When a ZrSiTe contact to 1L-PtSe2 is calculated with r2SCAN+rVV10, the unrelaxed work of adhesion is 0.284 J/m2, the sheet-to-surface distance is 3.45 Å, the WF of the contact is 4.90 eV and the ΔE_vac on adding the sheet is 0.171 eV.
We ran r2SCAN+rVV10 on a Nb(110) contact to 1L-MoSSe (S side down) (remark: the sheet didn't stay whole) and found that its unrelaxed work of adhesion is 2.13 J/m2, its sheet-to-surface distance is 2.19 Å, its WF of the contact is 4.72 eV and its ΔE_vac on adding the sheet is -0.491 eV.
We ran r2SCAN+rVV10 on monolayer PbI2 on RuAl(110) (remark: the sheet didn't stay whole) and found that its unrelaxed work of adhesion is 1.07 J/m2, its sheet-to-surface distance is 2.63 Å, its WF of the contact is 4.82 eV and its ΔE_vac on adding the sheet is -0.260 eV.
When a Ru(11-20) contact to 1L-PtS2 is calculated with r2SCAN+rVV10 (remark: the sheet didn't stay whole), the unrelaxed work of adhesion is 5.39 J/m2, the sheet-to-surface distance is 1.37 Å, the WF of the contact is 4.46 eV and the ΔE_vac on adding the sheet is 1.14 eV.
When a Sb(0001) contact to 1L-MoTe2 is calculated with r2SCAN+rVV10, the unrelaxed work of adhesion is 0.263 J/m2, the sheet-to-surface distance is 3.65 Å, the WF of the contact is 4.14 eV and the ΔE_vac on adding the sheet is -0.0880 eV.
When a NiAl(110) contact to 1L-BiOBr is calculated with r2SCAN+rVV10, the unrelaxed work of adhesion is 0.265 J/m2, the sheet-to-surface distance is 3.54 Å, the WF of the contact is 4.88 eV and the ΔE_vac on adding the sheet is -0.191 eV.
When a Ti2CCl2 contact to 1L-α-In2Se3 (tetrahedral In down) is calculated with r2SCAN+rVV10, the unrelaxed work of adhesion is 0.220 J/m2, the sheet-to-surface distance is 3.45 Å, the WF of the contact is 4.64 eV and the ΔE_vac on adding the sheet is 1.41 eV.
We ran r2SCAN+rVV10 on monolayer SnS2 on VS2 and found that its unrelaxed work of adhesion is 0.247 J/m2, its sheet-to-surface distance is 3.33 Å, its WF of the contact is 5.68 eV and its ΔE_vac on adding the sheet is -0.120 eV.
When a Pt(111) contact to 1L-GaTe is calculated with r2SCAN+rVV10, the unrelaxed work of adhesion is 1.28 J/m2, the sheet-to-surface distance is 2.42 Å, the WF of the contact is 5.82 eV and the ΔE_vac on adding the sheet is -1.36 eV.
We ran r2SCAN+rVV10 on a TiN(110) contact to 1L-ZrSe2 and found that its unrelaxed work of adhesion is 1.55 J/m2, its sheet-to-surface distance is 2.50 Å, its WF of the contact is 3.07 eV and its ΔE_vac on adding the sheet is 1.91 eV.
When a Co(0001) contact to 1L-ZrSe3 is calculated with r2SCAN+rVV10 (remark: the sheet didn't stay whole), the unrelaxed work of adhesion is 1.89 J/m2, the sheet-to-surface distance is 2.21 Å, the WF of the contact is 4.96 eV and the ΔE_vac on adding the sheet is 0.130 eV.
When a VSe2 contact to 1L-GaS is calculated with r2SCAN+rVV10, the unrelaxed work of adhesion is 0.241 J/m2, the sheet-to-surface distance is 3.50 Å, the WF of the contact is 5.23 eV and the ΔE_vac on adding the sheet is -0.109 eV.